DFT results

At the DFT-PBEsol level, orthorhombic FeRhNi4 in Amm2, orthorhombic ((001)-plane biaxial strain: +2%, cell clamped out of plane) shows a density of states N(E) averaged over approximately EF ± 0.2 eV of 1.019 states/eV per atom, a spin polarization near the Fermi level of -57.96 %, a maximum site-projected spin moment of 2.861 Bohr magnetons, an E_strain of 13.30 meV per atom and a ⟨σ∥⟩ (tension positive) of 9.439 GPa.
According to DFT-PBEsol, orthorhombic Cs3RbPd2H4 in Amm2, orthorhombic has a Debye temperature from elastic wave velocities of 118.7 K.
At the DFT-r2SCAN level, orthorhombic Ga5N2P2As in Imm2, orthorhombic (uniaxial [010] strain of +2%, laterally clamped) shows a calculated E_gap of 0.73 eV.
According to revTPSS, NiZnAs in P4/nmm has a density of states N(E) averaged over approximately EF ± 0.2 eV of 0.438 states/eV per atom.
At the PBEsol+SOC level, hexagonal CaCdPH in P63mc, hexagonal shows an orientationally averaged effective hole mass (harmonic average) of 0.537 m_0.
According to PBEsol+D3(BJ), C5H3I2N in Fmm2 (at 1 GPa) has an orientationally averaged effective hole mass (harmonic average) of 0.749 m_0.
According to DFT-r2SCAN, monoclinic MgAg2MnO4 in P2/m, monoclinic has an E_form of -1.64 eV/atom.
At the DFT-r2SCAN level, La2BiTe in Cmme (-0.75% biaxial strain in the (001) plane) shows a maximum first-shell Te–neighbour separation r_max of 3.296 angstrom and a strain component in the direction normal to (001) of 0.593 %.
At the DFT-PBEsol level, L10 MnGa in P4/mmm, tetragonal (+3% axial strain in the [110] direction) (remark: not the ground state) shows a density of states N(E) averaged over approximately EF ± 0.4 eV of 1.274 states/eV per atom, a maximum site-projected spin moment of 2.252 Bohr magnetons, an E_strain of -5.909 meV per atom and a uniaxial normal stress (compression negative) of 0.150 GPa.
According to r2SCAN+D3(BJ), monoclinic C2H4O2SSe in Pc, monoclinic (-3% axial strain in the [010] direction) (remark: doubtful) has an orientationally averaged effective hole mass (harmonic average) of 1.596 m_0.
According to RPA@r2SCAN, rhombohedral Pd2Ag3 in R-3m, rhombohedral has an E_form of -0.06 eV/atom.
At the HSE06+D3(BJ) level, monoclinic C6Cl2N2S4 in P21/c, monoclinic shows a calculated E_gap of 1.29 eV.